DFT results

formula	space group	theory	result
BaAlGeF	P4/nmm	r2SCAN	plasma frequency 1.48 eV; rms Fermi velocity 3.80 ×10⁵ m/s; resistivity times mean free path 101 ×10⁻¹⁶ Ω m²; lowest plasma frequency 0.09 eV; highest plasma frequency 1.81 eV; resistivity times mean free path along best axis 67.3 ×10⁻¹⁶ Ω m²
Li<sub>2</sub>Ag<sub>3</sub>PuO<sub>6</sub>	C2/m	r2SCAN	electron mass (at 8° from the normal to the ab plane) 1.3 m_e; electron mass (along b) 1.6 m_e; electron mass (at 8° from a) 6.6 m_e
C<sub>30</sub>H<sub>28</sub>Cu<sub>2</sub>N<sub>6</sub>O<sub>12</sub>	P-1	r2SCAN+rVV10	electron density of states mass 13 m_e; effective density of conduction states at 300 K 1.1e+21 per cm³; distance to the next conduction band of its spin 0.92 eV; hole mass 13 m_e; hole mass within layers 11 m_e; hole density of states mass 7.1 m_e
MnGe<sub>3</sub>Br<sub>8</sub>	R-3m	r2SCAN+U+rVV10	largest spin moment within a sphere 4.57 μB
Pd<sub>7</sub>Au<sub>5</sub>	C2/m	r2SCAN	width of hyperbolic range 0.00 eV; mean interband ε2 from 800 to 2500 nm 41
MoMnPt<sub>6</sub>	P4/mmm	r2SCAN	field gradient Vzz (Mn) 1.07 ×10²¹ V/m²; field gradient's asymmetry (Mn) 0.00; quadrupole coupling size (Mn) 8.55 MHz; highest NQR line (Mn) 2.56 MHz
Ti2NbPt	Ama2	r2SCAN	log moment slope with log volume 2.01; hydrostatic bulk modulus 186 GPa
La6RhO12	R-3	r2SCAN	gap slope with pressure -4.5 meV/GPa; calculated gap slope with log volume 0.58 eV; calculated least direct gap slope with log volume 0.58 eV; log moment slope with log volume 0.04; hydrostatic bulk modulus 128 GPa